{"formula": "Ba2ScAsO6", "sg": "Fm-3m", "xc": "GW (G₀W₀@HSE06)", "calculated smallest direct gap [eV]": 5.694}
{"formula": "Ti3Ni", "sg": "Pm-3n", "xc": "PET-OMat-S (machine-learned potential)", "volume [Å³ per atom]": 15}
{"formula": "GaAlB2N4", "sg": "Amm2", "case": "-2.25% biaxial strain in the (001) plane", "xc": "r²SCAN", "calculated smallest direct gap [eV]": 3.902}
{"formula": "Be2ZnCdSe4", "sg": "Pc", "xc": "LDA", "remark": "doubtful: it includes the strain energy of another functional's geometry", "energy of formation [eV per atom]": -0.7}
{"formula": "AlS", "sg": "P6_3/mmc", "xc": "rVV10", "remark": "without LO-TO splitting", "top optical phonon [cm⁻¹]": 482}
{"formula": "MgPtZn", "sg": "Pm", "xc": "AM05", "remark": "doubtful: it includes the strain energy of another functional's geometry", "energy of formation [eV per atom]": -0.5}
{"formula": "Pd4Mg3In5", "sg": "P-43m", "xc": "r²SCAN", "density of states within about 0.4 eV of the Fermi level [states/eV per atom]": 0.430}
{"formula": "Ca2Mg4SSe5", "sg": "P-1", "xc": "PBEsol", "static permittivity": 19}